First-principles data

When a neutral aluminum monovacancy in AlAs3GaIn [P3m1] (24-atom cell, from the pure elements) is calculated with r²SCAN (remark: doubtful), the ΔEf is 4.07 eV.
We ran PBE+D3 on a (11-20)-oriented wurtzite aluminum phosphide surface [P63mc] (9.7 Å film) and found that its calculated direct gap Eg,dir is 1.976 eV. As measured, bulk AlP (zincblende, F-43m) has a smallest direct gap of 3.63 eV (4 K, optical).
We ran LDA on AsCl2PSn2 [Pm] and found that its mean electronic dielectric constant ε∞ is 7.785 and its polarization-averaged long-wavelength refractive index is 2.790.
When a neutral lithium interstitial in cassiterite (tin dioxide) (24-atom cell, O-rich) is calculated with SCAN (remark: doubtful: it includes the strain energy of another functional's geometry), the ΔEf is -1.23 eV.
We ran r2SCAN+D3(BJ) on tin incorporated on the bismuth sublattice (4-fold site) in a sheet of Bi2OS2 (1 in 8) (remark: doubtful) and found that its cell spin magnetic moment is 0.125 Bohr magnetons and its largest on-site spin moment is 0.035 Bohr magnetons.
When lead incorporated on the magnesium sublattice in InMg2Sn [Cmmm] (12.5% Pb) is calculated with PBE (remark: doubtful: the k-mesh, or the interpolation on it, may be too coarse), the average DOS within approximately ±0.4 eV of the Fermi level is 0.425 states/eV per atom.
We ran PBE on ordered Si0.5Ge2.5N4 [Pm] and found that its calculated width of the largest electronic gap close to EF is 2.155 eV and its calculated gap between the highest occupied and lowest unoccupied levels is 2.155 eV.
We ran PBE on a neutral oxygen monovacancy (site 1 of 6) in MgO6Zn5 [P3m1] (36-atom cell) and found that its mean outward relaxation of the nearest neighbours around the defect is -0.197 Å and its largest displacement of a host atom is 0.279 Å.